First-principles data

Crystal	System	Method	Remark	Quadrupole coupling C_Q of ¹¹⁵In [MHz]	Field-gradient asymmetry η
low-density amorphous InGaZnO4 (5.24 g/cm³)	In atom (bonded to 5 O and 1 H; to 5 O without the defect; 1.94 Å from the defect) at an O vacancy holding one H (charge +1; as H on metal; the missing O was bonded to 1 In, 1 Ga and 1 Zn; nearest metals Zn at 1.8 Å, In at 2.0 Å, Ga at 2.8 Å, Zn at 3.0 Å and Zn at 3.3 Å)	r²SCAN	such values missed their lab check, which had only other elements; a learned potential made the glass; the structure isn't a minimum in HSE06	-185	0.47